Simulation summary

Task: estimate the r2SCAN result for Hf$_{3}$PN$_{6}$ (Cmc2$_{1}$, orthorhombic).
Answer: states at Fermi level with spin-orbit coupling 0.09 per eV per atom and cohesive energy with spin-orbit coupling 6.43 eV/atom